Simulation summary

r2SCAN run on F₆NaRb₂Rh (Fm3̄m, #225) finished: calculated electronic band gap = 2.60 eV
HSE06 run on BrCl₃CsOV (P1, #1) finished: calculated electronic band gap = 2.31 eV
r2SCAN run on SnNbGe2 (Pmc21) finished: calculated electronic band gap = 0.00 eV
LAK run on CoGeV (F4̄3m, #216) finished: calculated electronic band gap = 1.06 eV
GW (G₀W₀@HSE06) run on As₃Be₄Rb (P4/mmm, #123), at the lattice parameters of KBe₄As₃ finished: calculated electronic band gap = 1.31 eV
SOGGA11-X run on MgTe (magnesium telluride) (Fm3̄m, #225) finished: calculated electronic band gap = 2.55 eV; vs lab value: MgTe (phase not stated): band gap 3.5 eV (approximate value)
LDA run on ordered Cs₀.₅K₀.₅HI₂ (I422, #97) finished: calculated electronic band gap = 3.62 eV
HSE06 run on Ta2W2MoN5 (P3m1), +0.8% uniaxial strain along [0001] finished: calculated electronic band gap = 0.00 eV